First-principles data

ScGaO3 [R3c], V_Sc[0], 40-atom simulation cell | LDA | net spin moment of the cell 3 μB | largest spin moment on one atom 0.382 μB
α-NaH2N, Na_i[0], 32-atom simulation cell | PBE+D3(BJ) (remark: doubtful) | net spin moment of the cell 0.180 μB | largest spin moment on one atom 0.009 μB
zinc-blende indium(III) arsenide [F-43m], V_As[0], 32-atom simulation cell | r2SCAN (remark: doubtful) | net spin moment of the cell 0.333 μB | largest spin moment on one atom 0.015 μB
LaYO3 [P21/m], neutral La vacancy, 30-atom cell | PBE | net spin moment of the cell 3 μB | largest spin moment on one atom 0.404 μB
β-trisilicon tetranitride, V_N[0] (site 2 of 2), 28-atom simulation cell | TPSS | net spin moment of the cell 1 μB | largest spin moment on one atom 0.109 μB
Hf3ZrO8 [I-42m], Li_i[0], 24-atom simulation cell | optB88-vdW | net spin moment of the cell 0.999 μB | largest spin moment on one atom 0.192 μB
Li2IrReO6 [R-3], Zn_Li, doped with 12.5% zinc | PBEsol (remark: doubtful) | net spin moment of the cell 0.374 μB | largest spin moment on one atom 0.057 μB
BZO (BaZrO3) [I4/mcm], N_O (site 2 of 2), doped with 16.7% nitrogen | PBE | net spin moment of the cell 1 μB | largest spin moment on one atom 0.272 μB
MgCdTe2 [R3m], vanadium atom occupying a cadmium lattice site, on 1 of 7 sublattice sites | r2SCAN (remark: doubtful) | net spin moment of the cell 3 μB | largest spin moment on one atom 2.582 μB
AuBe5-type ZrNi5 [F-43m], neutral Ni-on-Zr antisite, 24-atom cell | AM05 | net spin moment of the cell 1.897 μB | largest spin moment on one atom 0.318 μB
MgCdZn2O4 [P3m1], neutral Zn vacancy (site 4 of 4), 48-atom cell | PBE (remark: doubtful: the moment doesn't fit the electron count, so bands are partly filled on this k-mesh) | net spin moment of the cell 1.546 μB | largest spin moment on one atom 0.307 μB
Na3SbO3 [I-43m], neutral Sb vacancy, 28-atom cell | PBEsol | net spin moment of the cell 3 μB | largest spin moment on one atom 0.577 μB
ZrTi3O8 [Pm], Ga_Ti (site 1 of 3), on 1 of 6 sublattice sites | PBEsol | net spin moment of the cell 0.999 μB | largest spin moment on one atom 0.154 μB
MnRu3 [P63/mmc], V_Mn[0], 24-atom simulation cell | PBEsol (remark: doubtful) | net spin moment of the cell 1.348 μB | largest spin moment on one atom 0.671 μB
TiSnS3Se [P3m1], Br_Se, on 1 of 4 sublattice sites | r²SCAN+D3(BJ) (remark: doubtful) | net spin moment of the cell 0.135 μB | largest spin moment on one atom 0.053 μB
Mg3S2Se [P-3m1], As_Se, on 1 of 4 sublattice sites | HSE06 (remark: doubtful) | net spin moment of the cell 0.000 μB | largest spin moment on one atom 0.000 μB
SnSi7 [R3m], V_Sn[0], 32-atom simulation cell | vdW-DF (remark: doubtful: the moment doesn't fit the electron count, so bands are partly filled on this k-mesh) | net spin moment of the cell 0.957 μB | largest spin moment on one atom 0.230 μB
Mg3H2Cl4 [I4/mmm], V_Mg[0] (4-fold site), 36-atom simulation cell | PBE | net spin moment of the cell 2 μB | largest spin moment on one atom 0.105 μB
strontium gallium tantalate (Sr2GaTaO6) [I4/m], Cl_O (6-fold site), on 1 of 24 sublattice sites | r2SCAN (remark: doubtful) | net spin moment of the cell 0.999 μB
hafnium zirconate (HfZrO4) [P-4m2], V_Zr[0], 24-atom simulation cell | PBE | net spin moment of the cell 4 μB | largest spin moment on one atom 0.574 μB
In3GaSe3S [P3m1], P substituting for Se (site 2 of 3), 1 in 12 | PBE0 (remark: doubtful) | net spin moment of the cell 0.500 μB | largest spin moment on one atom 0.149 μB
InGaSSe [P-6m2], Cd_Ga, on 1 of 8 sublattice sites | PBE+D3(BJ) (remark: doubtful: the moment doesn't fit the electron count, so bands are partly filled on this k-mesh) | net spin moment of the cell 0.556 μB | largest spin moment on one atom 0.032 μB
WMo3Se6Te2 [P3m1], Bi_Te (site 1 of 2), on 1 of 6 sublattice sites | PBE (remark: doubtful) | net spin moment of the cell 0.302 μB | largest spin moment on one atom 0.045 μB
BiSb3Se4Te2, V_Sb[0] (site 3 of 3) in a sheet, 20-atom simulation cell | r2SCAN (remark: doubtful) | net spin moment of the cell 0.333 μB | largest spin moment on one atom 0.030 μB